DFT results

IrRuNi₄Al₆ (I4mm) by optB88-vdW → electronic density of states near the Fermi level (within about 0.4 eV) 0.408 states/eV per atom
C₁₂H₁₂Br₂Cl₂AuN₂ (P1̄) by r²SCAN+D3(BJ) → electronic density of states near the Fermi level (within about 0.4 eV) 0.091 states/eV per atom